First-principles data

Formula, Space group, Case, Functional, Remark, Bulk modulus [GPa], expt.
Rb2LaInO4, P2/m, on the lattice of Rb2LaYO4, r²SCAN, -, 67, -
Nb3Mo5, P4/mmm, -, HSE06, -, 249, -
SnSi4C5, R3m, -, PBEsol, -, 198, -
zinc blende CuCl, F-43m, -, PET-MAD-S 1.6 (machine-learned potential), -, 61, bulk modulus 39.3 GPa (sphalerite)
La3Mg5ScGa6, F222, -, MACE-MPA-0 (machine-learned potential), -, 57, -
IrPtNi2Al4, I4mm, -, PET-OMat-S (machine-learned potential), -, 177, -
Rb4KNaAs2, P-6m2, -, PET-OMAD-S (machine-learned potential), -, 14, -
BaPd2Si, Pmmn, -, MACE-MPA-0 (machine-learned potential), -, 57, -
Ga2B4AsSb5, Pmm2, -, MACE-MPA-0 (machine-learned potential), -, 89, -
Sr2ZrTiO6, P21/c, -, SevenNet-0 (machine-learned potential), -, 158, -
Nb4CrMoB4, P4/m, on the lattice of Nb4CrCuB4, r²SCAN, -, 309, -
Cr2Rh3Cu, P4/mmm, -, SevenNet-0 (machine-learned potential), -, 220, -
γ-Na2UF6, -, -, r²SCAN, -, 52, -
In2CN2O2, P6_3/mmc, -, GAM, -, 117, -
Au2AlGaO4, R-3m, -, HSE06, -, 185, -
B5Al2Sb7, I-4m2, -, PET-OMat-S (machine-learned potential), -, 77, -
Cd2GeO4, Pbam, -, r²SCAN, -, 174, -
Rb2KAu3Sb2, R-3m, -, MACE-MPA-0 (machine-learned potential), -, 22, -
CaPb2S3, I4/mmm, -, PET-OMAD-S (machine-learned potential), -, 54, -
MgGeIn2Sb2O8, Cm, -, SevenNet-0 (machine-learned potential), doubtful: it relaxed to a cell whose proportions differ from the given one's by over 8%, 39, -
BaPbHgO2I2, Cm, -, HSE06, -, 25, -
SrTiV2O8, P-3m1, -, PET-MAD-S 1.6+D3(BJ) (machine-learned potential), -, 80, -
ZnPdAg3, Cm, -, PET-MAD-S 1.6 (machine-learned potential), -, 100, -
YSc2Sb3, I4/mmm, -, PBEsol, -, 69, -